DFT results

Task: estimate the derived from AMSET without the carriers' screening of phonons (r2SCAN's bands fitted to HSE06's, with spin-orbit coupling), and from the phonons' Boltzmann equation (r2SCAN+rVV10) result for cubic Au3TaTe4 (P-43m, cubic) (temperature: 300).
Answer: n-type zT_max at 900 K with κ_lat extrapolated from 300 K 2.11

Q: What does derived from AMSET without the carriers' screening of phonons (r2SCAN's bands fitted to HSE06's, with spin-orbit coupling), and from the phonons' Boltzmann equation (r2SCAN) give for monoclinic NaCu3TiSe4 (Cm, monoclinic)?
A: The n-type zT_max at 900 K with κ_lat extrapolated from 300 K is 0.48.

Task: estimate the derived from AMSET without the carriers' screening of phonons (r2SCAN's bands fitted to HSE06's, with spin-orbit coupling), and from the phonons' Boltzmann equation (r2SCAN) result for KBaYMoO6 (F-43m) (temperature: 300).
Answer: n-type zT_max at 900 K with κ_lat extrapolated from 300 K 0.54

Q: What does derived from AMSET without the carriers' screening of phonons (r2SCAN's bands fitted to HSE06's, with spin-orbit coupling), and from the phonons' Boltzmann equation (r2SCAN) give for hexagonal CaMg4SnBi2 (P63/mmc, hexagonal)?
A: The n-type zT_max at 900 K with κ_lat extrapolated from 300 K is 1.20.